{"compound": "ordered Ge1.5SnSi0.5N4", "space_group": "Pm", "system": "bismuth dopant on a tin site (site 1 of 2), 1 in 4", "method": "r2SCAN", "M_tot per cell [Bohr magnetons]": 0.925, "largest atomic spin magnetic moment [Bohr magnetons]": 0.198}
{"compound": "Gd2SnS5", "space_group": "Pbam", "system": "Hf substituting for Gd, 1 in 8", "method": "PBEsol", "remark": "doubtful", "M_tot per cell [Bohr magnetons]": 48.73, "largest atomic spin magnetic moment [Bohr magnetons]": 6.918}
{"compound": "ceria (CeO2)", "system": "neutral nitrogen in an interstitial position, 24-atom cell", "method": "PBEsol", "M_tot per cell [Bohr magnetons]": 0.998, "largest atomic spin magnetic moment [Bohr magnetons]": 0.169}
{"compound": "ordered Hg0.375Zn0.625S0.875Se0.125", "space_group": "P3m1", "system": "neutral zinc-site vacancy (site 5 of 5), 48-atom cell", "method": "r2SCAN+D3(BJ)-ATM", "remark": "doubtful: the moment doesn't fit the electron count, so bands are partly filled on this k-mesh", "M_tot per cell [Bohr magnetons]": 0.732, "largest atomic spin magnetic moment [Bohr magnetons]": 0.124}
{"compound": "RuRhCo", "space_group": "P3m1", "system": "Zn substituting for Rh, 1 in 9", "method": "PBEsol", "remark": "doubtful", "M_tot per cell [Bohr magnetons]": 13.97}
{"compound": "MgMn2O4 (magnesium manganite)", "space_group": "Fddd", "system": "platinum dopant on a manganese site, 1 in 8", "method": "BLYP", "M_tot per cell [Bohr magnetons]": 3, "largest atomic spin magnetic moment [Bohr magnetons]": 3.434}
{"compound": "Be3 Cd1 S7 Zn3", "space_group": "R3m", "system": "neutral beryllium-site vacancy (site 1 of 3), 42-atom cell", "method": "r2SCAN", "remark": "doubtful: the moment doesn't fit the electron count, so bands are partly filled on this k-mesh", "M_tot per cell [Bohr magnetons]": 1.75, "largest atomic spin magnetic moment [Bohr magnetons]": 0.253}
{"compound": "Al1 Co5", "space_group": "P-62m", "system": "neutral cobalt-site vacancy (next to 3 Al and 9 Co), 36-atom cell", "method": "PBEsol", "remark": "doubtful", "M_tot per cell [Bohr magnetons]": 37.67}
{"compound": "LaMnF5", "space_group": "C2/c", "system": "Cr substituting for Mn, 1 in 4", "method": "PBEsol", "remark": "not the ground state", "M_tot per cell [Bohr magnetons]": 19, "largest atomic spin magnetic moment [Bohr magnetons]": 4.266}
{"compound": "Cl2 H3 Rb5", "space_group": "C2/m", "system": "neutral hydrogen-site vacancy (6-fold site), 30-atom cell", "method": "r2SCAN", "M_tot per cell [Bohr magnetons]": 1, "largest atomic spin magnetic moment [Bohr magnetons]": 0.018}
{"compound": "In7 Te10", "space_group": "R32", "system": "lead dopant on an indium site (site 1 of 3), 1 in 14", "method": "PBEsol", "remark": "doubtful: the moment doesn't fit the electron count, so bands are partly filled on this k-mesh", "M_tot per cell [Bohr magnetons]": 0.707, "largest atomic spin magnetic moment [Bohr magnetons]": 0.072}
{"compound": "As1 In4 N1 P2", "space_group": "P1", "system": "lead dopant on an indium site (site 3 of 4), 1 in 16", "method": "r2SCAN+rVV10", "remark": "doubtful: the moment doesn't fit the electron count, so bands are partly filled on this k-mesh", "M_tot per cell [Bohr magnetons]": 0.778, "largest atomic spin magnetic moment [Bohr magnetons]": 0.168}